Computed values

DFT-HSE06 run on Si, Zrᵢ defect, charge 0, spin 1, about C3v symmetry, nucleus: Si with 4 Si at 2.35 to 2.36 Å, 5.96 Å from the atom with the most spin, mean of 6 alike (remark: the ground state is unsure; not fully relaxed) finished: net spin on the atom (in its Voronoi cell) = 0.007 electrons, net s spin on the atom (in its PAW sphere) = 0.001 electrons, net p spin on the atom (in its PAW sphere) = 0.002 electrons
LAK on r2SCAN geometries run on low-density a-InGaZnO₄ (ρ = 5.53 g/cm³), O atom (bonded to 1 In and 2 Ga at 1.86 to 2.16 Å), defect-free, melt-quenched sample 8 (remark: such values missed their lab check; a learned potential made the glass) finished: quadrupole coupling C_Q of ¹⁷O = 4.09 MHz
ωB97M-V//r2SCAN+rVV10 run on a-SiO₂ with 4.1 OH/nm², etch step (*O)2Si(OH)2 + HCl(g) → (*O)2SiCl(OH) + H2O(g) (HCl replacing OH), initial Si site coordination: 4 O at 1.60/1.63/1.64/1.64 Å, A_cell = 1.45 nm² (remark: not checked against measurements; one patch of a glass that a learned potential made; one site of one small amorphous model; the surface is metastable, as it has a lower form) finished: adsorption energy before reaction (negative if bound) = -0.29 eV, reaction energy (from the separated reactants to the separated products) = 0.29 eV, reaction energy (from the separated reactants to the adsorbed products, before desorption) = 0.17 eV, desorption energy of the gaseous product = 0.12 eV
r2SCAN+rVV10 run on surface-hydroxylated m-HfO₂(1̄11) (2.3 OH_t and 2.3 OH_br per nm²), C atom (in C2F3O2; bonded to 3 F and C) of the adsorbed product of the step OH* + CF3COOH → O2CCF3* + H2O, surface coverage 0.76 nm⁻² (remark: the product may have lower forms) finished: shortest bond length C-F = 1.33 Å, longest bond length C-F = 1.35 Å, bond length C-C = 1.55 Å, height above the adsorbate-free surface's top heavy atom = 2.3 Å
BEEF-vdW on rescaled rev-vdW-DF2 geometries run on Si in place of one Ti atom 1.3 Å below the Si-terminated C49-TiSi2(021) surface, axes a < c < b, Si relaxes off the site (remark: the same calculation in rev-vdW-DF2 missed its lab check on pure metals; the real surface would probably be partly covered by its own adatoms) finished: substitution energy (Si taken from solid Si, Ti returned to solid Ti) = 3.00 eV
r2SCAN+rVV10 run on bare AlN(10-10), gain peak (mostly the antisymmetric C-H stretch of CH3 bonded to Si) in the infrared difference spectrum (after less before, reacting groups only, field normal to the surface, 20 cm-1 line width) of the step SiMe3(NMe2) → SiMe3* + NMe2*, slab model with a cell area of 0.9 nm² (remark: not checked against measurements; the product may have lower forms) finished: infrared intensity gained (per cell, as that of one line of the same height) = 2.6 km/mol
PBEsol on rescaled r2SCAN geometries run on TiN (Fm3̄m, cubic), free-standing 4.02 nm thick (100) film, 19 monolayers, 300 K, transport along [011] (remark: not checked against measurements) finished: ballistic conductance per width (Fermi level shifted by -0.2 eV) = 59.0 G₀/nm, ballistic conductance per width (Fermi level shifted by -0.1 eV) = 60.8 G₀/nm, ballistic conductance per width (Fermi level shifted by +0.1 eV) = 64.5 G₀/nm, ballistic conductance per width (Fermi level shifted by +0.2 eV) = 67.4 G₀/nm
ωB97X-D3(BJ) run on gaseous MoCl2(OH)⁺, triplet, cation of: dichloro(hydroxo)molybdenum finished: Mo-Cl distance (center to ligand) = 2.172 Å, Mo-O distance = 1.763 Å, Cl-Mo-Cl angle = 111 degrees, smallest Cl-Mo-O angle = 121 degrees, largest Cl-Mo-O angle = 128 degrees
CCSD(T)//ωB97X-D3(BJ) run on gas-phase dissociative ionization e⁻ + SiMe2(OH)2 → SiMe2(OH) + OH⁺ + 2 e⁻ (remark: not checked against measurements) finished: thermochemical threshold energy at 0 K = 18.71 eV
r2SCAN + a Boltzmann size-effect model run on Rh, (111) surface orientation, in-plane transport direction orthogonal to [101̄], no grain boundaries, purely diffuse surface scattering finished: thin-film resistivity at 295 K (5 nm thick) = 6.87 μΩ cm, thin-film resistivity at 295 K (10 nm thick) = 5.73 μΩ cm, thin-film resistivity at 295 K (20 nm thick) = 5.11 μΩ cm
optB88-vdW//rev-vdW-DF2 run on Al(CH₃)₃F* → Al(CH₃)₃* + F* on Mo(111) (remark: this method puts whole depositions too far uphill) finished: reaction energy (each species adsorbed separately) = -0.94 eV
r2SCAN+rVV10 run on wz-AlN with a cation-site Er concentration of 16.7%, σ = 0, monodomain, single SQS configuration, Al₄₀Er₈N₄₈ (remark: not checked against measurements) finished: elastic constant C11 = 324 GPa, elastic constant C12 = 140 GPa, elastic constant C13 = 120 GPa, elastic constant C33 = 293 GPa, elastic constant C44 = 99 GPa